DFT results

compound	case	theory	remark	initial-state O 1s binding energy relative to the average for oxygen in the defect-free film [eV]	initial-state O 1s core-level binding energy shift relative to the same atom in the defect-free structure [eV]
amorphous InGaZnO4	O atom (bonded to 1 Ga and 2 Zn; 3.39 Å from the defect) at an O vacancy holding two H (charge +2; as one H on metal and a hydroxyl; the missing O was bonded to 1 Ga and 3 Zn; nearest metals Zn at 1.8 Å, Zn at 1.9 Å, Zn at 2.7 Å, Ga at 3.1 Å and In at 3.4 Å)	r²SCAN	not checked against measurements; a learned potential made the glass; without the cell's charged background, about 0.2 eV higher per unit of positive charge; with the core hole its sign may differ	-0.56	0.18